## ilmenite-type LiNbO3, Nb-on-Li antisite, Δμ at the growth limit of lowest defect ΔH_f
r2SCAN with HSE06 band edges results
remark: further charges may be stable
formation energy with Fermi level in mid gap: -3.41 eV

## Sc6AtO12 [#148]
r²SCAN results
volume: 11.9 Å³ per atom

## black P [#64], Si substitutional
HSE results
transition level above valence band (0/-1): 0.02 eV
transition level below conduction band (0/-1): 0.51 eV

## Sc0.25Cr0.75N [Fm-3m], random alloy
r²SCAN results
net spin moment: 0.00 μB/atom

## NiCo2FeSe6 [R3]
r2SCAN+SOC results
orbital moments (spins along c, Ni): 0.029 μB

## Ca2Co2Ga3 [#12]
r²SCAN results
elastic constant (C25): 12.6 GPa

## Sr2OI2 [#72], free holes
HSE06+SOC results
Seebeck coefficient at 900 K (doping 1e+18 per cm³): 716 μV/K
Seebeck coefficient at 900 K (doping 1e+19 per cm³): 518 μV/K
Seebeck coefficient at 900 K (doping 1e+20 per cm³): 324 μV/K
Seebeck coefficient at 900 K (doping 1e+21 per cm³): 146 μV/K

## Pt(SO4)2 [C2/m]
r2SCAN+rVV10 results
rms displacement at 298 K (Pt, a): 0.107 Å
rms displacement at 298 K (Pt, b): 0.108 Å
rms displacement at 298 K (Pt, c): 0.072 Å
rms displacement at 298 K (S, a): 0.108 Å
rms displacement at 298 K (S, b): 0.129 Å
rms displacement at 298 K (S, c): 0.081 Å

## YAu2Al [#166], 197Au Mössbauer spectrum
r²SCAN results
quadrupole splitting (Au): 1.64 mm/s
field gradient Vzz (Au): 15.4 ×10²¹ V/m²
field gradient's asymmetry (Au): 0.00

## marcasite FeS2 [Pnnm], interstitial H
HSE results
remark: further charges may be stable
transition level above valence band (+1/-1): 1.39 eV
transition level below conduction band (+1/-1): 0.84 eV

## junction between GaAs and GaP0.8125Sb0.1875 grown on GaAs(001)
HSE06+SOC results
remark: the electron barrier from the first layer into the second and hole barrier from the first layer into the second missed their lab checks
electron barrier from the first layer into the second: 0.222 eV

## Cr3CoRh4 [I4/mmm]
r²SCAN results
energy above hull: 24 meV/atom

## Pb0.636Sn0.364S [#225], configurationally random alloy
HSE results
calculated band gap: 0.63 eV

## LaYIrGe2 [C2/m]
r²SCAN results
field gradient Vzz (Ir): 39.9 ×10²¹ V/m²
field gradient's asymmetry (Ir): 0.08
quadrupole coupling size (Ir): 786 MHz
highest NQR line (Ir): 394 MHz

## wurtzite-stannite Cu2CdSnS4, Sb-for-Sn substitution
HSE results
remark: further charges may be stable
transition level above valence band (+1/-1): 0.65 eV
transition level below conduction band (+1/-1): 0.48 eV

## AgMnTeO6 [#163]
r²SCAN results
Curie temperature: 160 K
mean field temperature: 177 K
Curie Weiss temperature: 177 K
magnon bandwidth: 55 meV

## Rh2CuZn [#123]
r2SCAN+SOC results
orbital moments (spins along c, Rh): 0.037 μB
orbital moments (spins along c, Cu): 0.011 μB
orbital moments (spins along a, Rh): 0.045 μB
orbital moments (spins along a, Cu): 0.008 μB

## La3GdO [Pm-3m]
r2SCAN+rVV10 results
lowest plasmon: 10.59 eV

## Zn3BeTe4 [#121]
r2SCAN+rVV10 and r2SCAN results
hole polaron mass: 0.50 m_e

## CsSn2VBr8 [#2]
r2SCAN+SOC results
orbital moments (spins along [−0.30 1 −0.45], V): -0.029 μB
orbital moments (spins along [1 0.40 −0.02], V): -0.015 μB

## Sc4IrAu2Zn [R-3m]
r²SCAN results
quadrupole coupling size (Au): 23.5 MHz
highest NQR line (Au): 11.8 MHz

## PdCuAu2 [#123], 197Au Mössbauer spectrum
r²SCAN results
quadrupole splitting (Au): 0.26 mm/s
field gradient Vzz (Au): 2.47 ×10²¹ V/m²
field gradient's asymmetry (Au): 0.00

## Mg2FeIr5Si2 [#127]
r²SCAN results
field gradient's asymmetry (Si): 0.69

## Ba3LaIr2O9 [C2/c], 193Ir Mössbauer spectrum
r²SCAN results
quadrupole splitting (Ir): 4.82 mm/s
field gradient Vzz (Ir): 31.2 ×10²¹ V/m²
field gradient's asymmetry (Ir): 0.12